We ran r2SCAN + transition-state theory on oxygen vacancy in amorphous InGaZnO₄ (cooling rate 3 K/ps) (mean across samples) (remark: a learned potential made the glass; not checked against measurements) and found that its log10 D_eff [cm²/s] (T = 100 °C, E_F = CBM, trapping at q = 0) is -21.5, its log10 D_eff [cm²/s] (T = 200 °C, E_F = CBM, trapping at q = 0) is -17.1, its log10 D_eff [cm²/s] (T = 300 °C, E_F = CBM, trapping at q = 0) is -14.4 and its log10 D_eff [cm²/s] (T = 400 °C, E_F = CBM, trapping at q = 0) is -12.4.

We ran r2SCAN + transition-state theory on interstitial H in amorphous In-Ga-Zn oxide (In:Ga:Zn = 1:1:2) (mean over samples) (remark: a learned potential made the glass; the activation energy is too high, to judge by measurements) and found that its log10(D [cm²/s]) (q = +1, T = 100 °C) is -17.3, its log10(D [cm²/s]) (q = +1, T = 200 °C) is -14.0, its log10(D [cm²/s]) (q = +1, T = 300 °C) is -11.9 and its log10(D [cm²/s]) (q = +1, T = 400 °C) is -10.4.